Nb₅Cr (Cmmm), (010) surface plane, film thickness 6.7 Å / r2SCAN+rVV10 / electron work function 4.68 eV
NbRuGe (P-6m2), (11-20) surface, 10.6 Å film / DFT (PBEsol) / electron work function 4.51 eV
LaPt (Fm3̄m), (110) surface plane, film thickness 12.6 Å / rev-vdW-DF2 / electron work function 3.50 eV
Au₃CuIn (P2₁/c), (001) surface plane, film thickness 4.2 Å / r2SCAN+SOC / electron work function 4.74 eV
YAuBi₂ (P4/nmm), (100) surface plane, film thickness 9.2 Å / optB86b-vdW / electron work function 4.05 eV
MgSc₃Pd₂, (110)-cut slab, roughly 12 Å in thickness, outermost Mg sites occupied by Cd / vdW-DF-C09 / electron work function 3.13 eV
Au₆AgSn₈ (R3̄), (0001) surface plane, film thickness 12.5 Å / N12 / electron work function 3.82 eV
Cr₂Pt₆B, (111)-cut slab, thickness t ≈ 14 Å (ordered-cell indices), W substitution at the outermost Cr sites / r2SCAN meta-GGA / electron work function 5.48 eV
SrScHfPt₂, (100)-cut slab, ~9 Å thick / r2SCAN meta-GGA / electron work function 3.45 eV
Zr₂TaC₂N (P3m1), (112̄0) surface plane, film thickness 9.7 Å / r2SCAN+SOC / electron work function 3.11 eV
LaIrRhSnP (P4/nmm), (100) surface, 4.1 Å film / HSE06 hybrid DFT / electron work function 4.01 eV
Ta₃V₂C₅ (C2/m), (100) surface plane, film thickness 13.3 Å / r2SCAN meta-GGA / electron work function 4.24 eV
BaScAu (P4/nmm), (100) surface plane, film thickness 14.5 Å / HSE06 hybrid DFT / electron work function 2.45 eV
Rh3Co7 (Amm2), (110) surface, 7.8 Å film / GAM / electron work function 4.32 eV
TaCo (P63/mmc), (10-10) surface, 8.6 Å film / DFT (PBEsol) / electron work function 4.54 eV
Hf₃Al₂ (P4₂/mnm), (100) surface plane, film thickness 7.5 Å / HSE06 hybrid DFT / electron work function 3.81 eV
Ti₂NbRu₆Al₃ (P3̄m1), (101̄0) surface plane, film thickness 3.7 Å / HSE06 hybrid DFT / electron work function 4.25 eV
MgLaPd₂Al (P4/nmm), (100) surface plane, film thickness 10.7 Å / WC / electron work function 3.10 eV
L10 VRh, (101) surface plane, film thickness 8.7 Å / DFT (PBEsol) / electron work function 4.86 eV
Ta₅Co (Cmmm), (010) surface plane, film thickness 13.3 Å / N12 / electron work function 4.35 eV
Ti₄WRu₃ (P4/mmm), (110) surface plane, film thickness 10.8 Å / SG4 / electron work function 4.44 eV
Ta₂Mn (I4/mmm), (001) surface plane, film thickness 4.8 Å / DFT (PBEsol) / electron work function 4.03 eV
LaNiGeN (P4/nmm), (100) surface, 7.6 Å film / optB88-vdW / electron work function 2.76 eV
CoPtCu (I4mm), (100) surface, 10.6 Å film / HSE06 hybrid DFT / electron work function 4.44 eV
Ir₅RhAl₆ (Cmmm), (010) surface plane, film thickness 6.3 Å / r2SCAN+SOC / electron work function 5.03 eV
La3GaO (P4/mmm), (110) surface, 5.3 Å film / DFT (PBEsol) / electron work function 2.81 eV
Heusler TiPd₂Sn, (110) surface plane, film thickness 9.0 Å / DFT (PBEsol) / electron work function 4.44 eV
Au₃SbBi₂, (100)-cut slab, thickness ≈ 14 Å, indexed as {11-20} in the underlying hexagonal cell, Sn substituted for the outermost Bi / HSE06 hybrid DFT / electron work function 4.24 eV
Zr₃W₃N₄ (C2), (100) surface plane, film thickness 7.8 Å / HSE12s / electron work function 3.45 eV
AgAsS (Pnma), (001) surface plane, film thickness 14.8 Å / LAK / electron work function 4.84 eV
Zr₄GeC₂S (P6̄m2), (112̄0) surface plane, film thickness 5.0 Å / WC / electron work function 2.92 eV
Hf₂TaGe₂ (P4/mbm), (100) surface plane, film thickness 10.3 Å / r2SCAN meta-GGA / electron work function 4.03 eV